| Formula | Symmetry | measured | Method | Remark | Result |
|---|---|---|---|---|---|
| NaCaRh4As4 | P4/mmm | - | r2SCAN | - | shear modulus 19 GPa; Young's modulus 51 GPa |
| Ba2 Ga1 Si3 | No. 25 | - | r2SCAN | - | volume 26 Å³/atom |
| RbNa2BO3 | Pmmn | - | r2SCAN | - | formation energy -2.1 eV/atom |
| CaLa4Te7 | P-3m1 | - | r2SCAN+rVV10 | - | formation energy -1.8 eV/atom |
| I-copper tungsten selenide | - | - | HSE06 | - | computed band gap 1.9 eV |
| Co2 Ga1 Mn2 | No. 166 | - | r2SCAN | - | formation energy -0.2 eV/atom |
| cesium tin bromide (CsSnBr3) | No. 127 | - | HSE06 | - | computed least direct gap 0.92 eV |
| β-mercuric chromate | - | - | PBE | - | formation energy -1.3 eV/atom |
| As1 Se1 U2 | No. 15 | - | r2SCAN+rVV10 | - | volume 25 Å³/atom |
| Bi2 Eu1 O4 | No. 12 | - | r2SCAN+rVV10 | the magnetic order is undecided | magnetic moment 1.0 μB/atom |
| Ba5 O11 Sc4 | No. 139 | - | r2SCAN | - | density 5.32 g/cm³; energy above competing phases 21 meV/atom; cohesive energy 6.23 eV/atom |
| wurtzite beryllium oxide | - | - | r2SCAN, at 0 K, by one route | - | spontaneous polarisation 124.0 μC/cm² |
| Br2 H6 N2 | No. 166 | - | r2SCAN+D4 | - | density 2.57 g/cm³; energy above competing phases 224 meV/atom |
| BiAu3I6 | R3 | - | r2SCAN+rVV10 | - | density 7.03 g/cm³; energy above competing phases 38 meV/atom; cohesive energy 2.46 eV/atom |
| Al1 H5 K2 Na1 | No. 25 | - | G0W0 from r2SCAN | - | computed least direct gap by G0W0 with spin-orbit coupling 1.65 eV; computed excess of the least direct gap over the band gap by G0W0 with spin-orbit coupling 0.04 eV |
| Ba2SrI6 | P-3 | - | r2SCAN+rVV10 | - | density 5.00 g/cm³; cohesive energy 3.72 eV/atom |
| Cs1 Fe1 S3 Sn1 | No. 69 | - | r2SCAN+rVV10 | - | magnetic moment 0.0 μB/atom |
| Be2 Nb4 Si1 Zr1 | No. 140 | - | r2SCAN | - | magnetic moment 0.0 μB/atom |
| P1 Si1 Ti1 | No. 129 | - | r2SCAN | - | density 4.02 g/cm³; cohesive energy 4.95 eV/atom; states at Fermi level 0.33 per eV per atom |
| LiClO4·H2O | No. 1 | LiClO4(H2O) (phase not stated): formation enthalpy -697.1 kJ/mol (298 K) | r2SCAN+rVV10 | - | formation energy -0.8 eV/atom |
| Mn3 O6 V1 | No. 5 | - | r2SCAN+U | - | formation energy -2.1 eV/atom |
| NiMn2(BO3)2 | Pnn2 | - | r2SCAN+U | - | largest atomic moment 4.23 μB; magnetisation 0.21 T; lead of parallel spins over the best other order -18 meV per magnetic atom |
| MoFeP | Pnma | - | PBE | - | density 8.34 g/cm³; energy above competing phases -138 meV/atom; cohesive energy 5.51 eV/atom; states at Fermi level 0.93 per eV per atom |
| Co2 Mn3 Na1 O8 | No. 12 | - | r2SCAN | - | volume 10 Å³/atom |